First-principles data

r2SCAN gives Sr4Mg3 (space group I4/mmm) a density of 2.51 g/cm3, an energy above the lowest-energy combination of other phases of 62 meV per atom, an E_coh per atom of 1.77 eV per atom and an electronic density of states at the Fermi level N(E_F) of 0.90 per eV per atom.

r2SCAN+U gives VO2 (vanadium(IV) oxide) (space group Pbcn) a density of 4.70 g/cm3, an energy above the lowest-energy combination of other phases of 10 meV per atom and an electronic density of states at the Fermi level N(E_F) of 0.04 per eV per atom. In experiments on VO2 (P21/c), the density is 4.65 g/cm³.

r2SCAN+rVV10 gives Nb2VS9 (space group P21/m) a density of 3.95 g/cm3, an energy above the lowest-energy combination of other phases of 18 meV per atom, an E_coh per atom of 4.75 eV per atom and an electronic density of states at the Fermi level N(E_F) of 0.15 per eV per atom.

r2SCAN predicts that PtGaSi2 (space group Cmcm) has a density of 6.96 g/cm3, an energy above the lowest-energy combination of other phases of 183 meV per atom, an E_coh per atom of 4.71 eV per atom and an electronic density of states at the Fermi level N(E_F) of 0.30 per eV per atom.

r2SCAN+U gives Ni3HfO5 (space group P21/c) a density of 7.73 g/cm3 and an energy above the lowest-energy combination of other phases of 51 meV per atom.

r2SCAN gives Ca3Sb (space group Cmcm) a density of 2.98 g/cm3, an energy above the lowest-energy combination of other phases of 49 meV per atom, an E_coh per atom of 2.95 eV per atom and an electronic density of states at the Fermi level N(E_F) of 0.15 per eV per atom.

r2SCAN gives Ge2C (space group C2/m) a density of 4.63 g/cm3, an energy above the lowest-energy combination of other phases of 49 meV per atom and an E_coh per atom of 5.07 eV per atom.

r2SCAN predicts that FePdSi (space group Pnma) has a density of 8.09 g/cm3, an energy above the lowest-energy combination of other phases of 113 meV per atom, an E_coh per atom of 4.82 eV per atom and an electronic density of states at the Fermi level N(E_F) of 0.19 per eV per atom.

r2SCAN gives SrGa4O7 (space group C2/c) a density of 4.65 g/cm3, an energy above the lowest-energy combination of other phases of 4 meV per atom and an E_coh per atom of 5.06 eV per atom.

r2SCAN gives Co2IrB (space group Pnma) a density of 12.91 g/cm3, an energy above the lowest-energy combination of other phases of 23 meV per atom, an E_coh per atom of 5.82 eV per atom and an electronic density of states at the Fermi level N(E_F) of 0.71 per eV per atom.

r2SCAN predicts that MnFe (space group P4/nmm) has a density of 7.14 g/cm3, an energy above the lowest-energy combination of other phases of 29 meV per atom, an E_coh per atom of 3.92 eV per atom and an electronic density of states at the Fermi level N(E_F) of 0.76 per eV per atom.

r2SCAN+rVV10 predicts that GeSi2Te5 (space group P-1) has a density of 4.80 g/cm3, an energy above the lowest-energy combination of other phases of 29 meV per atom and an E_coh per atom of 3.33 eV per atom.

r2SCAN+rVV10 gives GeMoO5 (space group C2/c) (spin-restricted) a density of 4.44 g/cm3 and an E_coh per atom of 5.33 eV per atom.

r2SCAN predicts that Sr2Ga2SiO7 (space group P21) has a density of 4.47 g/cm3, an energy above the lowest-energy combination of other phases of -28 meV per atom and an E_coh per atom of 5.64 eV per atom.

r2SCAN+U+rVV10 predicts that AgMnSbO4F2 (space group P-1) has a density of 6.18 g/cm3.

r2SCAN+rVV10 gives BiScO2 (space group P-1) (spin-restricted) a density of 6.19 g/cm3, an E_coh per atom of 5.68 eV per atom and an electronic density of states at the Fermi level N(E_F) of 0.031 per eV per atom.

r2SCAN predicts that fcc elemental gallium has a density of 6.49 g/cm3, an E_coh per atom of 2.70 eV per atom and an electronic density of states at the Fermi level N(E_F) of 0.40 per eV per atom. Experimentally, Ga (Cmce) has a cohesive energy of 277 kJ/mol, or 2.87 eV per atom (heat of sublimation). Experimentally, Ga (orthorhombic, Cmce) has a density of 5.907 g/cm³ (293 K).

r2SCAN gives LaGa3O3 (space group Pc) a density of 6.65 g/cm3, an energy above the lowest-energy combination of other phases of 70 meV per atom, an E_coh per atom of 5.04 eV per atom and an electronic density of states at the Fermi level N(E_F) of 0.09 per eV per atom.

r2SCAN+rVV10 gives B2O2S (space group P1) a density of 2.05 g/cm3, an energy above the lowest-energy combination of other phases of 37 meV per atom and an E_coh per atom of 6.12 eV per atom.

r2SCAN+rVV10 predicts that MgNiFeSnSe4 (space group P21/m) has a density of 5.39 g/cm3, an E_coh per atom of 3.86 eV per atom and an electronic density of states at the Fermi level N(E_F) of 0.268 per eV per atom.

r2SCAN gives Ni3IrSb8 (space group P2/m) a density of 8.61 g/cm3, an energy above the lowest-energy combination of other phases of 29 meV per atom, an E_coh per atom of 3.70 eV per atom and an electronic density of states at the Fermi level N(E_F) of 0.35 per eV per atom.

r2SCAN+U predicts that Fe9F31 (space group R3) has a density of 3.41 g/cm3 and an energy above the lowest-energy combination of other phases of 44 meV per atom.

r2SCAN+rVV10 predicts that BiGaO2(CO3) (space group P212121) has a density of 6.06 g/cm3 and an E_coh per atom of 5.08 eV per atom.

r2SCAN predicts that Al3BO6 (space group P-1) has a density of 3.80 g/cm3, an energy above the lowest-energy combination of other phases of 138 meV per atom and an E_coh per atom of 6.41 eV per atom.

r2SCAN gives VPdSi (space group Pnma) a density of 7.21 g/cm3, an energy above the lowest-energy combination of other phases of 56 meV per atom, an E_coh per atom of 5.06 eV per atom and an electronic density of states at the Fermi level N(E_F) of 0.10 per eV per atom.

r2SCAN predicts that Cu8In6RhSnO16 (space group R-3m) has a density of 6.43 g/cm3, an E_coh per atom of 4.34 eV per atom and an electronic density of states at the Fermi level N(E_F) of 0.044 per eV per atom.

r2SCAN+rVV10 predicts that In2S3 (indium sulphide) (space group R3m) (spin-restricted) has a density of 4.52 g/cm3 and an E_coh per atom of 3.65 eV per atom. Experiment gives In2S3 (I41/amd) a density of 4.63 g/cm³ and a cohesive energy of 3.45 eV per atom (heats of formation).

r2SCAN gives ScGeBO5 (space group Cmme) a density of 4.23 g/cm3, an energy above the lowest-energy combination of other phases of 154 meV per atom and an E_coh per atom of 6.11 eV per atom.

r2SCAN gives Ge2MoO7 (space group C2) a density of 4.47 g/cm3, an energy above the lowest-energy combination of other phases of 128 meV per atom and an E_coh per atom of 5.12 eV per atom.

r2SCAN+rVV10 predicts that Sn2WO7 (space group Pmma) has a density of 6.55 g/cm3, an energy above the lowest-energy combination of other phases of 179 meV per atom and an E_coh per atom of 5.45 eV per atom.

r2SCAN gives FeGa2Sn (space group P4/mmm) a density of 7.15 g/cm3, an energy above the lowest-energy combination of other phases of 135 meV per atom, an E_coh per atom of 3.35 eV per atom and an electronic density of states at the Fermi level N(E_F) of 0.44 per eV per atom.

r2SCAN gives Ag2HgZnF4 (space group I-42m) a density of 6.64 g/cm3, an energy above the lowest-energy combination of other phases of 188 meV per atom and an E_coh per atom of 2.82 eV per atom.